DFT results

When SnMg$_{2}$GeO$_{6}$ in R3 (+2% (11-20) biaxial strain, out-of-plane dimension fixed) is calculated with PBE+D3(BJ), the strain energy per atom is 9.325 meV per atom and the direction-averaged in-plane stress σ$_{ip}$ (positive for tension) is 6.679 GPa.

We ran RPBE on VGaPb$_{2}$O$_{6}$ in Pmm2 (remark: doubtful) and found that its m$_{e}$* is 1.71 m0.

We ran r²SCAN on AuPdCoFe in Pmmm and found that its DOS near E$_{F}$ (about ±0.2 eV) is 0.573 states/eV per atom, its Fermi velocity averaged over the Fermi surface is 3.904 10⁵ m/s, its electron spin polarization in an energy window around E$_{F}$ is -64.63 % and its largest local magnetic moment (spin contribution) is 3.283 μB.

Experiment gives ZrPbO3 (Pbam) an electronic permittivity of 4.8 and a refractive index of 2.2 (at 589 nm, greatest principal value). When ZrPbO$_{3}$ in P4mm is calculated with PBEsol, the lowest ω$_{opt}$(Γ) (< 0 if imaginary) is -57.06 cm^-1, the mean clamped-ion dielectric constant is 6.200, the direction-averaged n(0) is 2.490 and the birefringence Δn (n$_{e}$ − n$_{o}$) is -0.073.

We ran r²SCAN on Zn$_{2}$CdMgS$_{4}$ in Amm2 (+1.2% isotropic strain within the (010) plane) and found that its distance from Cd to its farthest first-shell neighbor is 2.527 Å and its strain along the (010) plane normal is -0.974 %.

When ReSSe in P-3m1 is calculated with PBE+D3(BJ), the single-crystal elastic constant C33 is 73.91 GPa, the single-crystal elastic constant C44 is 18.38 GPa and the ν$_{H}$ is 0.266.

We ran PBE on Co$_{8}$Ti$_{7}$Zr in I4/mmm and found that its ΔH$_{f}$ is -0.37 eV/atom.

When MoWS$_{2}$Se$_{2}$ in P3m1 (+2% strain applied along the [11-20] axis) is calculated with PET-OMAD-S+D3(BJ) (machine-learned potential), the strain energy per atom is 4.329 meV per atom and the uniaxial stress (tension positive) is 3.986 GPa.

When Cd$_{8}$Se$_{2}$Te$_{3}$S$_{3}$ in Pm is calculated with MACE-MPA-0 (machine-learned potential), the bulk elastic modulus is 41 GPa.

We ran rev-vdW-DF2 on NiPbCl$_{4}$ in C2/m (-4.5% (100) biaxial strain, out-of-plane dimension fixed) and found that its total magnetic moment per atom is 0.33 μB per atom.

When NbYO$_{4}$ in P2/c (+0.75% isotropic strain within the (010) plane) is calculated with PET-OMat-S+D3(BJ) (machine-learned potential), the strain energy per atom is 1.342 meV per atom and the direction-averaged in-plane stress σ$_{ip}$ (positive for tension) is 2.282 GPa.

When WZr$_{3}$Ge$_{3}$Si$_{5}$ in P2 ([010], [100] shear strain component = +6.75%) is calculated with CHGNet 0.3.0 (machine-learned potential), the strain energy per atom is -6.332 meV per atom and the shear stress is 0.674 GPa.